Calculations on the gas-phase dissociative ionization e⁻ + HfCp2Br2 → HfCpBr2 + Cp⁺ + 2 e⁻ with r2SCAN-D4//ωB97X-D3(BJ) (remark: not checked against measurements) yield a thermochemical threshold at 0 K of 11.91 eV. Calculations on the gas-phase dissociative electron attachment e⁻ + Si(OMe)4 → Si(OMe)3 + OCH3⁻ with r2SCAN-D4//ωB97X-D3(BJ) (remark: not checked against measurements) yield a thermochemical threshold at 0 K of 3.57 eV. Calculations on the gas-phase dissociative ionization e⁻ + PF2Br → PFBr⁺ + F + 2 e⁻ with r2SCAN-D4//ωB97X-D3(BJ) (remark: not checked against measurements) yield a thermochemical threshold at 0 K of 13.86 eV. With PBE0-D3(BJ)//ωB97X-D3(BJ), we obtain for the gas-phase dissociative electron attachment e⁻ + GaMe2(vinyl) → GaMe(vinyl) + CH3⁻ (remark: not checked against measurements) a thermochemical threshold at 0 K of 3.24 eV. Calculations on GeH2Cl⁺ formation from gas-phase GeH2Cl2 (e⁻ + GeH2Cl2 → GeH2Cl⁺ + Cl + 2e⁻) with B2GP-PLYP-D3(BJ)//ωB97X-D3(BJ) (remark: not checked against measurements) yield a thermochemical threshold at 0 K of 11.99 eV. With ωB97M-V//ωB97X-D3(BJ), we obtain for the Hf⁺ + NH3 + 2e⁻ product channel in the electron ionization of gas-phase Hf(NH3) (remark: not checked against measurements; spin-contaminated; an atom's spin-orbit lowering may be too small) a thermochemical threshold at 0 K of 6.97 eV. Calculations on the gas-phase dissociative ionization e⁻ + CH2NHMe → CH3NHCH + H⁺ + 2 e⁻ (parent molecule: methylaminomethyl radical) with B2GP-PLYP-D3(BJ)//ωB97X-D3(BJ) (remark: not checked against measurements) yield a thermochemical threshold at 0 K of 16.59 eV. Calculations on the gas-phase dissociative ionization e⁻ + 1,3-C4H6 → C2H3⁺ + C2H3 + 2 e⁻ (parent molecule: 1,3-butadiene) with r2SCAN-D4//ωB97X-D3(BJ) yield a thermochemical threshold at 0 K of 13.38 eV. Calculations on the gas-phase dissociative ionization e⁻ + MoO2(OH) → MoO2⁺ + OH + 2 e⁻ with B2GP-PLYP-D3(BJ)//ωB97X-D3(BJ) (remark: not checked against measurements; spin-contaminated) yield a thermochemical threshold at 0 K of 13.51 eV. Calculations on the reaction TiF4(NH3)(g) + e⁻ → TiF3(NH3)(g) + F⁻(g) with PBE0-D3(BJ)//ωB97X-D3(BJ) (remark: not checked against measurements) yield a thermochemical threshold at 0 K of 2.12 eV. With r2SCAN-D4//ωB97X-D3(BJ), we obtain for the electron-impact fragmentation of ZrO2 gas into the cation ZrO⁺ and the atomic anion O⁻ (remark: not checked against measurements) a thermochemical threshold at 0 K of 11.91 eV. Calculations on the reaction CFBr2I(g) + e⁻ → CFBr2(g) + I⁻(g) with ωB97M-V//ωB97X-D3(BJ) (remark: not checked against measurements) yield a thermochemical threshold at 0 K of -1.10 eV. Calculations on dissociative ionization of gaseous Pt(CO) to Pt + CO⁺ + 2 e⁻ by electron impact with B2GP-PLYP-D3(BJ)//ωB97X-D3(BJ) (remark: not checked against measurements; includes a large, rough spin-orbit shift; a ground state's spin is unsure) yield a thermochemical threshold at 0 K of 17.07 eV. Calculations on the gas-phase dissociative electron attachment e⁻ + SiCl2(OH2) → SiCl2⁻ + H2O with r2SCAN-D4//ωB97X-D3(BJ) (remark: not checked against measurements) yield a thermochemical threshold at 0 K of -0.85 eV. With r2SCAN-D4//ωB97X-D3(BJ), we obtain for the gas-phase ion-pair process e⁻ + HfCl2(NH2)2 → HfCl2(NH2)⁺ + NH2⁻ + e⁻ (remark: not checked against measurements) a thermochemical threshold at 0 K of 11.02 eV. Calculations on the gas-phase dissociative electron attachment e⁻ + GaH2(OtBu) → GaH2 + OtBu⁻ with ωB97M-V//ωB97X-D3(BJ) (remark: not checked against measurements) yield a thermochemical threshold at 0 K of 2.26 eV. With ωB97M-V//ωB97X-D3(BJ), we obtain for the gas-phase dissociative electron attachment e⁻ + AlH3(SMe2) → AlH2(SMe2) + H⁻ (remark: not checked against measurements) a thermochemical threshold at 0 K of 2.98 eV. Calculations on the gas-phase dissociative ionization e⁻ + CF3CH2OH → CF2CH2OH⁺ + F + 2 e⁻ (parent molecule: 2,2,2-trifluoroethanol) with B2GP-PLYP-D3(BJ)//ωB97X-D3(BJ) (remark: this method's mean absolute error is over its lab check's limit) yield a thermochemical threshold at 0 K of 13.20 eV. With CCSD(T)//ωB97X-D3(BJ), we obtain for the reaction CH2BrI(g) + e⁻ → CH2I(g) + Br⁻(g) (remark: not checked against measurements) a thermochemical threshold at 0 K of -0.56 eV. Calculations on the gas-phase dissociative electron attachment e⁻ + Te(SiH3) → Te⁻ + SiH3 with B2GP-PLYP-D3(BJ)//ωB97X-D3(BJ) (remark: not checked against measurements) yield a thermochemical threshold at 0 K of 0.80 eV. With r2SCAN-D4//ωB97X-D3(BJ), we obtain for the gas-phase dissociative ionization e⁻ + GaH2(OSiMe3) → GaH(OSiMe3) + H⁺ + 2 e⁻ (remark: not checked against measurements) a thermochemical threshold at 0 K of 16.81 eV. Calculations on the gas-phase dissociative electron attachment e⁻ + SiEt(NMe2)2 → SiEt(NMe2) + NMe2⁻ with B2GP-PLYP-D3(BJ)//ωB97X-D3(BJ) (remark: not checked against measurements) yield a thermochemical threshold at 0 K of 1.82 eV. With PBE0-D3(BJ)//ωB97X-D3(BJ), we obtain for the gas-phase dissociative ionization e⁻ + MoO(acac) → Mo(acac) + O⁺ + 2 e⁻ (acac: acetylacetonato) (remark: not checked against measurements; a ground state's spin is unsure) a thermochemical threshold at 0 K of 20.85 eV. With ωB97M-V//ωB97X-D3(BJ), we obtain for the gas-phase dissociative electron attachment e⁻ + SiMe2(NiPr2) → SiMe2 + NiPr2⁻ (remark: not checked against measurements) a thermochemical threshold at 0 K of 1.93 eV. Calculations on the gas-phase ion-pair formation e⁻ + GeMe2F → GeMe2⁺ + F⁻ + e⁻ with ωB97M-V//ωB97X-D3(BJ) (remark: not checked against measurements) yield a thermochemical threshold at 0 K of 8.81 eV. With ωB97M-V//ωB97X-D3(BJ), we obtain for the EI fragmentation Mo(CO)2(PF3) + e⁻ → [PF3]⁺ + Mo(CO)2 + 2e⁻ (gas phase) (remark: not checked against measurements; a ground state's spin is unsure) a thermochemical threshold at 0 K of 13.71 eV. Calculations on the gas-phase ion-pair formation e⁻ + InMe(NH3) → InMe⁻ + NH3⁺ + e⁻ with PBE0-D3(BJ)//ωB97X-D3(BJ) (remark: not checked against measurements) yield a thermochemical threshold at 0 K of 10.13 eV. Calculations on the gas-phase dissociative electron attachment e⁻ + NiCl2(NH3) → NiCl(NH3) + Cl⁻ with r2SCAN-D4//ωB97X-D3(BJ) (remark: not checked against measurements) yield a thermochemical threshold at 0 K of 0.01 eV. Calculations on the gas-phase dissociative ionization e⁻ + Ga(iPr)2 → Ga(iPr) + iPr⁺ + 2 e⁻ with B2GP-PLYP-D3(BJ)//ωB97X-D3(BJ) (remark: not checked against measurements) yield a thermochemical threshold at 0 K of 8.42 eV. Calculations on the gas-phase dissociative ionization e⁻ + BHMe2 → BHMe + CH3⁺ + 2 e⁻ with CCSD(T)//ωB97X-D3(BJ) (remark: not checked against measurements) yield a thermochemical threshold at 0 K of 14.23 eV. Calculations on the electron-attachment-induced fragmentation of vapor-phase GeF2Cl into GeF2⁻ and neutral Cl with PBE0-D3(BJ)//ωB97X-D3(BJ) (remark: not checked against measurements) yield a thermochemical threshold at 0 K of 0.91 eV. With ωB97M-V//ωB97X-D3(BJ), we obtain for the appearance of F⁺ from gaseous ClO3F under electron impact (co-products: ClO3 + 2 e⁻) (remark: not checked against measurements) a thermochemical threshold at 0 K of 20.17 eV.